DFT results

DFT (r2SCAN) gives a Ga atom (bonded to 4 O; 3.21 Å from the defect) at an O vacancy holding two H (charge +2; as one H on metal and a hydroxyl; the missing O was bonded to 2 Ga and 2 Zn; nearest metals Ga at 1.8 Å, Ga at 1.9 Å, Zn at 2.6 Å, Zn at 3.4 Å and Zn at 3.6 Å) in low-density a-InGaZnO4 (ρ = 5.24 g/cm³) (remark: such values missed their lab check; a learned potential made the glass; includes a lasting rearrangement of the glass) a quadrupole interaction constant C_Q of the ⁷¹Ga nucleus of 17.1 MHz and a quadrupolar asymmetry parameter ηQ of 0.22.
DFT (r2SCAN) predicts that a Ga atom (bonded to 4 O at 1.83 to 1.85 Å) in amorphous oxide with a metal composition of In:Ga:Zn = 2:3:1 (no defects, quench #1) (remark: such values missed their lab check; a learned potential made the glass) has a quadrupole interaction constant C_Q of the ⁷¹Ga nucleus of 13.1 MHz and a quadrupolar asymmetry parameter ηQ of 0.33.
HSE06 on r²SCAN geometries predicts that a Ga atom (neighbours O at 1.82, 1.89, 1.95, 2.04 and 2.04 Å; nearest metal Ga at 3.11 Å; 2.0 Å from the defect) at an O vacancy (charge +2; the missing O was bonded to 3 Ga; nearest metals Ga at 1.7 Å, Ga at 2.0 Å, Ga at 2.0 Å, Ga at 3.0 Å and Ga at 3.5 Å) in Ga2O3 in the amorphous state (remark: such values missed their lab check; a learned potential made the glass; includes a lasting rearrangement of the glass; the sign means little, as η is near 1) has a quadrupole interaction constant C_Q of the ⁷¹Ga nucleus of -9.9 MHz and a quadrupolar asymmetry parameter ηQ of 0.97.
LAK on r²SCAN geometries predicts that a Ga atom (bonded to 4 O; to 5 O without the defect; 2.78 Å from the defect) at interstitial H (charge -1; as a hydroxyl; nearest metals Ga at 2.4 Å, Zn at 2.7 Å, Ga at 2.8 Å, Zn at 2.8 Å and Zn at 3.0 Å) in amorphous oxide with a metal composition of In:Ga:Zn = 3:1:1 (remark: such values missed their lab check; a learned potential made the glass; it may ionize in a larger cell; metals trap two of the electrons, and in HSE06 such forms are almost never as stable as charge +1; includes a lasting rearrangement of the glass) has a quadrupole interaction constant C_Q of the ⁷¹Ga nucleus of 22.8 MHz.
HSE06 on r²SCAN geometries gives a Ga atom (bonded to 4 O; 3.27 Å from the defect) at interstitial H (charge -1; as H on metal; nearest metals Zn at 1.6 Å, In at 1.9 Å, Ga at 2.8 Å, In at 2.9 Å and In at 2.9 Å) in amorphous In-Ga-Zn oxide (In:Ga:Zn = 1:2:1) (remark: such values missed their lab check; a learned potential made the glass; usually not the lowest form at this charge; the sign means little, as η is near 1) a quadrupole interaction constant C_Q of the ⁷¹Ga nucleus of -15.2 MHz.
LAK on r²SCAN geometries gives a Ga atom (bonded to 5 O; 3.94 Å from the defect) at an O vacancy holding one H (charge +1; as H on metal; the missing O was bonded to 2 In and 1 Ga; nearest metals Ga at 1.9 Å, In at 2.2 Å, In at 2.4 Å, Ga at 3.0 Å and Ga at 3.4 Å) in amorphous In-Ga oxide (In:Ga = 1:2) (remark: such values missed their lab check; a learned potential made the glass; the sign means little, as η is near 1) a quadrupole interaction constant C_Q of the ⁷¹Ga nucleus of -17.9 MHz.
DFT (r2SCAN) gives a Ga atom (bonded to 6 O; 3.75 Å from the defect) at an O vacancy holding one H (charge +1; as H on metal; the missing O was bonded to 3 In and 1 Ga; nearest metals Ga at 1.8 Å, In at 2.3 Å, In at 2.4 Å, Ga at 3.2 Å and In at 3.3 Å) in amorphous indium gallium oxide with an atomic In:Ga ratio of 1:1 (remark: such values missed their lab check; a learned potential made the glass) a quadrupole interaction constant C_Q of the ⁷¹Ga nucleus of -15.3 MHz and a quadrupolar asymmetry parameter ηQ of 0.86.
HSE06 on r²SCAN geometries predicts that a Ga atom (bonded to 4 O; 3.74 Å from the defect) at an O vacancy (charge 0; the missing O was bonded to 1 In and 2 Ga; nearest metals Ga at 1.2 Å, In at 1.9 Å, Ga at 2.1 Å, Ga at 3.3 Å and Zn at 3.4 Å) in amorphous oxide with a metal composition of In:Ga:Zn = 2:1:2 (remark: such values missed their lab check; a learned potential made the glass; it may ionize in a larger cell) has a quadrupole interaction constant C_Q of the ⁷¹Ga nucleus of -19.2 MHz.